Computed values

Calculations on (POCl3)(PO2Cl3) (P1, no. 1) with r2SCAN+D4 yield a D_calc of 1.99 g/cm³.

With r2SCAN, we obtain for Pt6Sn2Si (platinum tin silicide) (P-62m, no. 189) a D_calc of 16.06 g/cm³, an energy relative to the most stable decomposition products of 107 meV/atom, a cohesive energy per atom of 5.50 eV/atom and a total DOS at the Fermi energy of 0.19 per eV per atom.

With r2SCAN, we obtain for Sr4CuO5 (strontium copper oxide) (Cmcm, no. 63) a D_calc of 5.10 g/cm³, an energy relative to the most stable decomposition products of 29 meV/atom and a cohesive energy per atom of 5.08 eV/atom.

With r2SCAN+rVV10, we obtain for CuBe8C4 (Pm-3m) a D_calc of 3.22 g/cm³, a cohesive energy per atom of 4.80 eV/atom and a total DOS at the Fermi energy of 0.078 per eV per atom.

Calculations on Li2YAgP2 (lithium yttrium silver phosphide) (P3m1, no. 156) with r2SCAN+rVV10 yield a D_calc of 4.53 g/cm³ and a cohesive energy per atom of 3.94 eV/atom.

Calculations on V2CAs (P63/mmc) with PBE yield a D_calc of 6.58 g/cm³, an energy relative to the most stable decomposition products of -23 meV/atom, a cohesive energy per atom of 5.94 eV/atom and a total DOS at the Fermi energy of 0.70 per eV per atom. Experimentally, it has a density of 6.63 g/cm³ (theoretical density from lattice parameters).

With r2SCAN, we obtain for VSiB (Cmcm, no. 63) a D_calc of 5.00 g/cm³, an energy relative to the most stable decomposition products of 24 meV/atom, a cohesive energy per atom of 5.78 eV/atom and a total DOS at the Fermi energy of 0.20 per eV per atom.

Calculations on mohite (Cu2SnS3) with r2SCAN yield a D_calc of 4.74 g/cm³, an energy relative to the most stable decomposition products of 19 meV/atom and a cohesive energy per atom of 3.74 eV/atom. As measured, it has a density of 4.708 g/cm³ (monoclinic, single crystal, X-ray density).

Calculations on CdInGaTe4 (cadmium indium gallium telluride) (I-4, no. 82) with r2SCAN+rVV10 yield a D_calc of 5.74 g/cm³, an energy relative to the most stable decomposition products of -3 meV/atom and a cohesive energy per atom of 2.89 eV/atom.

Calculations on CrAsO4 (Cmmm) with r2SCAN+U+rVV10 yield a D_calc of 5.59 g/cm³ and an energy relative to the most stable decomposition products of 19 meV/atom.

With r2SCAN+rVV10, we obtain for Ba(OH)2·2H2O (Pm, no. 6) a D_calc of 3.40 g/cm³, an energy relative to the most stable decomposition products of 34 meV/atom and a cohesive energy per atom of 3.98 eV/atom.

Calculations on KMnFeSe3 (C2221) with r2SCAN yield a D_calc of 3.95 g/cm³, an energy relative to the most stable decomposition products of 32 meV/atom and a cohesive energy per atom of 3.62 eV/atom.

With PBE, we obtain for Eu3Ga8 intermetallic (Immm, no. 71) a D_calc of 6.85 g/cm³, an energy relative to the most stable decomposition products of 2 meV/atom, a cohesive energy per atom of 2.95 eV/atom and a total DOS at the Fermi energy of 0.74 per eV per atom.

Calculations on Cu2S (P4212) (no spin) with r2SCAN+rVV10 yield a D_calc of 5.42 g/cm³, a cohesive energy per atom of 3.95 eV/atom and a total DOS at the Fermi energy of 0.03 per eV per atom. Experiment gives Cu2S (chalcocite, orthorhombic) a density of 5.6 g/cm³. Experiment gives Cu2S (phase not stated) a cohesive energy of 3.55 eV per atom (heats of formation).

With vdW-DF3-opt2, we obtain for KDyS2 (potassium dysprosium sulfide) (R-3m, no. 166) a D_calc of 4.38 g/cm³ and an energy relative to the most stable decomposition products of -179 meV/atom.

With PBE, we obtain for MnB (I41/amd) a D_calc of 6.58 g/cm³, an energy relative to the most stable decomposition products of 15 meV/atom, a cohesive energy per atom of 5.55 eV/atom and a total DOS at the Fermi energy of 0.68 per eV per atom. In the lab, MnB (Pnma) shows a density of 6.2 g/cm³ (288 K).

Calculations on defect chalcopyrite HgIn2Te4 (I-4, no. 82) with r2SCAN+rVV10 yield a D_calc of 6.35 g/cm³, an energy relative to the most stable decomposition products of -16 meV/atom and a cohesive energy per atom of 2.67 eV/atom. As measured, it has a density of 6.3 g/cm³ (defect chalcopyrite, structure assignment uncertain).

Calculations on LiCdInF6 (lithium cadmium indium fluoride) (R3, no. 146) with r2SCAN yield a D_calc of 4.66 g/cm³ and a cohesive energy per atom of 3.85 eV/atom.

Calculations on YCo4Ni intermetallic (P-6m2, no. 187) with r2SCAN yield a D_calc of 7.75 g/cm³, a cohesive energy per atom of 4.72 eV/atom and a total DOS at the Fermi energy of 0.616 per eV per atom.

Calculations on Cs3RbO2 (R-3m) with r2SCAN yield a D_calc of 4.24 g/cm³, an energy relative to the most stable decomposition products of 13 meV/atom and a cohesive energy per atom of 2.50 eV/atom.

Calculations on BaNiF4 (barium nickel fluoride) (Cmc21, no. 36) with r2SCAN yield a D_calc of 5.21 g/cm³, an energy relative to the most stable decomposition products of 1 meV/atom and a cohesive energy per atom of 4.94 eV/atom.

Calculations on LiAg3Ru2O6 (lithium silver ruthenium oxide) (C2/m, no. 12) with PBE yield a D_calc of 6.85 g/cm³, an energy relative to the most stable decomposition products of 22 meV/atom, a cohesive energy per atom of 4.25 eV/atom and a total DOS at the Fermi energy of 0.24 per eV per atom.

With r2SCAN, we obtain for NaTaF6 (R-3) a D_calc of 4.04 g/cm³, an energy relative to the most stable decomposition products of -68 meV/atom and a cohesive energy per atom of 5.26 eV/atom.

Calculations on Ga2SnTeSe2 (P3m1, no. 156) with r2SCAN+rVV10 yield a D_calc of 5.21 g/cm³, an energy relative to the most stable decomposition products of 77 meV/atom and a cohesive energy per atom of 3.37 eV/atom.

With PBE, we obtain for RbNd2CuS4 (rubidium neodymium copper sulfide) (Cmcm, no. 63) a D_calc of 4.58 g/cm³ and an energy relative to the most stable decomposition products of -25 meV/atom.

Calculations on K2O (potassium oxide) (R-3m, no. 166) with rev-vdW-DF2 yield a D_calc of 2.13 g/cm³ and an energy relative to the most stable decomposition products of 58 meV/atom. Experimentally, K2O (CaF2 type, Fm-3m) has a density of 2.32 g/cm³.

Calculations on Na11Mn8(AsO4)As8 (P2, no. 3) with r2SCAN yield a D_calc of 3.76 g/cm³, an energy relative to the most stable decomposition products of 60 meV/atom and a cohesive energy per atom of 3.28 eV/atom.

Calculations on NH4VCl3 (P-43m) with r2SCAN+rVV10 yield a D_calc of 2.42 g/cm³, an energy relative to the most stable decomposition products of 27 meV/atom and a cohesive energy per atom of 3.59 eV/atom.

Calculations on tetragonal TlInTe2 (I4/mcm, no. 140) with r2SCAN+rVV10 yield a D_calc of 7.27 g/cm³, an energy relative to the most stable decomposition products of -82 meV/atom and a cohesive energy per atom of 2.98 eV/atom.

With r2SCAN+rVV10, we obtain for Rb3Sb7 (rubidium antimonide) (R3m, no. 160) a D_calc of 4.50 g/cm³, an energy relative to the most stable decomposition products of 50 meV/atom and a cohesive energy per atom of 2.52 eV/atom.

Calculations on Cs2TlGaF6 (cesium thallium gallium fluoride) (Fm-3m, no. 225) with r2SCAN yield a D_calc of 5.65 g/cm³, an energy relative to the most stable decomposition products of -20 meV/atom and a cohesive energy per atom of 4.00 eV/atom.

Calculations on Na2MoO4 (sodium molybdenum oxide) (I-42d, no. 122) with r2SCAN yield a D_calc of 2.92 g/cm³ and a cohesive energy per atom of 4.93 eV/atom. Experimentally, Na2MoO4 (cubic, H1_1 type, Fd-3m) has a density of 3.6 g/cm³.